DFT results

The reaction [C11H19O2]* + Hf(NMe2)4 → NMe2* + [C11H19O2]Hf(NMe2)3 (Hf(NMe2)4 = tetrakis(dimethylamido)hafnium) at a full inhibitor layer of 2,2,6,6-tetramethyl-3,5-heptanedione (enol) (bound by Hthd + OH* → C11H19O2* + H2O; 1.4 per nm²) on amorphous SiO2 with 4.1 OH per nm² (1.45 nm² cell, gas at 10 Pa) was studied in transition-state theory on ωB97M-V//r2SCAN+rVV10 (remark: not checked against measurements; a higher saddle may lie on the way; one patch of a glass that a learned potential made; the reference layer relaxed to a lower form; the slab has a lower form; with estimated vibrations), where its log10(r_net / s⁻¹) per site at 150 °C, competing reactions neglected equals -32.1, its log10(r_net / s⁻¹) per site at 250 °C, competing reactions neglected equals -27.0 and its log10(r_net / s⁻¹) per site at 350 °C, competing reactions neglected equals -23.5. Within DD-RSH-CAM, Cr_i in rhombohedral Bi2Te3 [R-3m] (remark: a lower state may be missing; this method missed its lab check on levels) is found to have a no-phonon line energy for hole trapping by the defect in charge state +1 of 0.52 eV, a reorganization energy for hole capture by the q = +1 defect of 0.14 eV, a photoluminescence peak energy for radiative recombination of a valence-band hole with the defect in charge state +1 of 0.38 eV and an emission FWHM at 300 K for hole capture in charge state +1 of 0.20 eV. the tantalum boride TaB [Cmcm] ((110) top surface, current along [001], single crystal with fully diffuse surfaces) was studied in r2SCAN + a Boltzmann size-effect model (remark: not checked against measurements; its bulk resistivity comes from a calculation that missed its lab check), where its film resistivity ρ at t = 5 nm, T = 295 K equals 20.5 μΩ-cm, its film resistivity ρ at t = 10 nm, T = 295 K equals 14.4 μΩ-cm and its film resistivity ρ at t = 20 nm, T = 295 K equals 11.1 μΩ-cm. Within r2SCAN-D4//ωB97X-D3(BJ), gaseous Co(CO)2(NO)(CNMe) (name: dicarbonyl(methyl isocyanide)(nitrosyl)cobalt) is found to have a vertical IP of 7.77 eV. Mo_Hf in m-HfO2 was studied in DD-RSH-CAM (remark: less sure for a partly filled d or f shell), where its transition level ε(+2/+1) measured from the VBM equals 2.42 eV, its transition level ε(+2/+1) measured down from the CBM equals 4.36 eV, its transition level ε(+1/0) measured from the VBM equals 3.03 eV, its donor ionization energy (+1/0) equals 3.75 eV, its acceptor ionization energy (0/−1) equals 4.45 eV and its transition level ε(0/−1) measured down from the CBM equals 2.33 eV. Within r2SCAN+rVV10, the reaction O-H* + Hf(NEtMe)4 → O-Hf(NEtMe)3* + HNEtMe (first ligand exchange) on hexagonal wurtzite ZnO(0001) surface hydroxylated with 5.6 bridge-bonded OH per nm² (1.08 nm² cell) (remark: crowded by its periodic images; other bonds change too; the polar slab has an unscreened field) is found to have a TS distance between the H and N atoms that become bonded of 1.40 angstrom, a TS distance between the Hf and O atoms that become bonded of 2.09 angstrom, a transition-state interatomic distance of the O–H bond broken in the reaction of 1.15 angstrom, a transition-state interatomic distance of the Hf–N bond broken in the reaction of 2.31 angstrom and a lower bound on the magnitude of the imaginary frequency at the transition state of 884 1/cm. Within harmonic transition-state theory on rev-vdW-DF2, HF* → F* + H* on the Si-terminated (011) facet of RhSi (MnP structure type, axes b < a < c) (remark: this method missed its lab check on barriers) is found to have a 200 °C forward rate constant, log10(k/s⁻¹) of 11.1, a 300 °C forward rate constant, log10(k/s⁻¹) of 11.1, a 400 °C forward rate constant, log10(k/s⁻¹) of 11.1, a log10 of the site-normalized backward rate constant in s⁻¹ at unit coverages, 300 °C of -1.4 and a log₁₀ of the surface reaction probability per collision from the gas phase at 300 °C of -0.4. O-site Cl in amorphous Ga-Zn mixed oxide ([Ga]:[Zn] = 1:1) (at an O site originally bonded to Ga at 1.83 Å, Ga at 1.88 Å, Zn at 1.99 Å) was studied in DD-PBE0 (remark: a learned potential made the glass; not checked against measurements; one site in one model; includes a lasting rearrangement of the glass), where its transition level ε(+1/−1) measured down from the CBM equals 0.45 eV. Within scalar-relativistic r2SCAN, the rhodium–cesium neutral-atom pair in isolation (lowest electronic state found, relative to the separate atoms) (remark: not checked against measurements) is found to have a pair interaction energy at an interatomic distance of 0.8 Å of 680.0 eV, a pair interaction energy at an interatomic distance of 0.9 Å of 432.3 eV, a pair interaction energy at an interatomic distance of 1 Å of 272.9 eV, a pair interaction energy at an interatomic distance of 1.1 Å of 171.3 eV, a pair interaction energy at an interatomic distance of 1.2 Å of 107.3 eV and a pair interaction energy at an interatomic distance of 1.3 Å of 67.14 eV. An O atom (neighbours In at 2.01 Å (which has 6 O), In at 2.05 Å (6 O), In at 2.22 Å (5 O)) in amorphous oxide with a metal composition of In:Ga:Zn = 10:1:1 (defect-free, quenched sample 4, 1 eV broadening, energy scale calibrated to ZnO's measured peak) was studied in r2SCAN with a full core hole (remark: such values missed their lab check; a learned potential made the glass), where its oxygen K-edge photoabsorption onset (defined by σ reaching 0.25 Mb) equals 531.19 eV, its intensity-weighted mean energy of the O K-edge absorption (528–548 eV) equals 538.29 eV, its O K-edge XANES peak energy (peak 1 of 4) equals 533.0 eV, its hν at the 2nd of 4 O K-edge absorption maxima equals 536.1 eV, its oxygen K-edge NEXAFS peak position (3rd peak out of 4) equals 538.8 eV and its O K-edge XAS peak position (4th of 4 peaks) equals 546.5 eV. Au on Hf's site in HfZrO4 [Pc] (polar orthorhombic phase, Hf and Zr in alternate (001) planes, charge -3) was studied in r2SCAN, where its O Bader charge (one atom, 2.1 Å from the defect center) equals -1.20 e, its O Bader charge (one atom, 2.3 Å from the defect center) equals -1.19 e, its O Bader charge (mean of 2 atoms, 2.4 Å from defect centre) equals -1.26 e, its O Bader charge (one atom, 2.6 Å from the defect center) equals -1.29 e, its O Bader charge (one atom, 2.8 Å from the defect center) equals -1.27 e and its O Bader charge (one atom, 2.9 Å from the defect center) equals -1.30 e. C_Al at the (111) intrinsic stacking fault in aluminum phosphide AlP [F-43m] (charge +1) was studied in r2SCAN (VASP), where its carbon Bader net charge at the nearest site to the fault plane equals -1.0 e, its distance from C on the site closest to the fault plane to its nearest P neighbor equals 1.987 angstrom, its C off-site displacement (site nearest the fault plane) equals 0.02 angstrom, its net atomic charge of C from Bader analysis, far from the fault equals -1.0 e, its distance from C to its nearest P neighbor in the bulk-like region far from the fault equals 1.989 angstrom and its off-site shift Δr(C) at a site remote from the fault equals 0.00 angstrom. SiF-covered Si-terminated C54-TiSi2(111) (1.36 nm² cell) was studied in rev-vdW-DF2 (remark: the surface itself rearranges; at best metastable in rev-vdW-DF2; lies above a mixture of thinner and denser layers in rev-vdW-DF2; may be far too high, as forms that rebuild the surface were set aside), where its work function Φ at 4.4 nm⁻² equals 5.67 eV and its mean Bader charge per adsorbate at 4.4 per nm² equals -0.22 e. Tetrakis(dimethylamido)molybdenum adsorbed on a full inhibitor layer of butanethiol (bound by BuSH → C4H9S* + ½ H2; 5.9 per nm²), less one molecule per cell, on bare Mo(110) (1.54 nm² cell) was studied in r2SCAN+rVV10 (remark: not checked against measurements; its electronic state is in doubt), where its adsorption energy for molecular (undissociated) adsorption, negative if favorable equals -0.52 eV. Within r2SCAN+rVV10, the reaction SiMe3(NMe2) → SiMe3* + NMe2* (dissociative adsorption) on clean (110) surface of InAs (1.57 nm² cell) is found to have a Bader net atomic charge on the reacting In atom, transition state of 0.95 e, a Bader net atomic charge on the reacting As atom, transition state of -0.88 e, a Bader net atomic charge on the reacting Si atom, transition state of 2.68 e and a Bader net atomic charge on the reacting N atom, transition state of -1.25 e. heavily titanium-doped SnO2 (P42/mnm) with 3.12% tin-site substitution (8.6×10²⁰ cm⁻³) (periodic array of neutral dopants, at the undoped r2SCAN lattice, no spin-orbit coupling) was studied in r2SCAN (remark: not checked against measurements), where its mean energy of the third-lowest Ti d level in the conduction band (above the valence band edge) equals 5.30 eV, its bottom of the third-lowest Ti d level in the conduction band (above the valence band edge) equals 5.13 eV, its top of the third-lowest Ti d level in the conduction band (above the valence band edge) equals 5.42 eV, its filling of the third-lowest Ti d level in the conduction band equals 0.0 % and its share on Ti of the third-lowest Ti d level in the conduction band equals 37 %. polar orthorhombic (Pca21) Hf0.5Zr0.5O2 with Gd on 6.25% of the cation sites and compensating vacancies on 1.56% of the O sites ((001) film at 0% biaxial strain, one quasi-random Hf15Zr15Gd2O63 cell) was studied in PBEsol (remark: not checked against measurements), where its direction-averaged clamped-strain static permittivity equals 24.4, its static dielectric constant perpendicular to the film plane at constant strain equals 25.8, its one third of the trace of the optical dielectric tensor equals 5.26, its low-frequency dielectric constant along [100], the long axis, at constant strain equals 21.2, its ε_b at fixed strain (static) equals 26.1 and its static dielectric tensor component ε_33 at fixed strain, with 3 along the polar axis c equals 25.8. Within a mean-field microkinetic model on r2SCAN+rVV10//rev-vdW-DF2 (worse than guessing on published processes), thermal ALD of CoSi2 on Si-terminated CoSi2(111) from Co(acac)2, then SiH4, then H2 (doses: 10 Pa for 2 s then 100 Pa for 10 s then 100 Pa for 10 s, with 5 s purges, acac: acetylacetonate) (remark: this model missed its lab check; growth from the precursor alone may be false; the model has no sink for the precursor's carbon, so any that stays limits growth; the precursor may be bound too weakly, as this method favours another spin; saturation is unsure, as dense layers rebuild the surface; self-limited growth, with solid SiO2 favoured) is found to have a net areal density of Co atoms added per cycle at 300 °C of 0.24 atoms/nm², a net areal density of Si atoms added per cycle at 300 °C of 0.49 atoms/nm², a net areal density of Co atoms added per cycle at 400 °C of 1.9 atoms/nm² and a net areal density of Si atoms added per cycle at 400 °C of 3.7 atoms/nm². an Si2=N• dangling bond near the Si3N4/Si(001) interface (4.1 Å into the amorphous Si3N4 from interface 2) was studied in TASK (remark: one site in one model; one charge is only metastable; the same calculation in HSE06 missed its lab check), where its (+1/0) charge transition level above the Si VBM equals -1.48 eV. The reaction AcOH → OAc* + H* (by O-H scission; AcOH = acetic acid) on Cu2O(100) with 5.6 bridging OH/nm² (model of native copper oxide) (1.43 nm² cell, gas at 10 Pa) was studied in transition-state theory on HSE06-D3(BJ)//r2SCAN+rVV10 (remark: r2SCAN+rVV10 missed its lab check on sticking probabilities; with estimated vibrations), where its log10 of the first-order rate constant for reaction of the adsorbed species, in s⁻¹, at 250 °C equals 8.2. Within r2SCAN+rVV10, a surface Si atom (bonded to Cl and 2 Si, and to C of the adsorbate; 1.7 Å below the adsorbate-free surface's top heavy atom) beside reacted acetone (inserted into a surface Si-Si bond) on 2×1-reconstructed Si(100) slab with both atoms of every dimer singly Cl-terminated (coverage 0.85 per nm²) (remark: other products may be lower) is found to have a Si–Cl bond length of 2.06 angstrom, a shortest Si–Si bond length of 2.33 angstrom, a max. Si-Si bond distance of 2.41 angstrom and a bond length between surface Si and adsorbate C of 1.90 angstrom. the reaction 3 IrCl(CO)3(g) + 13 SiH2I2(g) → Ir3Si5(s) + 13/2 SiI4(g) + 3/2 SiCl2(g) + 9 CO(g) + 13 H2(g) was studied in CCSD(T) with measured sublimation enthalpies and rev-vdW-DF2's formation energy of the solid, where its ΔH_r at 298 K equals -2.22 eV. Ru→Rh substitution (Ru in place of Rh) at the Σ3 (112)[1-10] symmetric tilt GB in CsCl-structure RhAl (most stable site, one solute atom per 0.87 nm²) was studied in r2SCAN, where its distance from the Ru solute to the nearest Al atom equals 2.55 angstrom, its distance from the Ru solute to the nearest Rh atom equals 2.97 angstrom, its net Bader charge of the Ru solute equals -2.37 e and its ruthenium solute atomic volume from Voronoi analysis equals 13.1 Å^3. gaseous P(iPr)Cl2 (name: dichloro(isopropyl)phosphine) was studied in r2SCAN-D4//ωB97X-D3(BJ) (remark: this method's mean absolute error is over its lab check's limit), where its vertical IP equals 9.05 eV.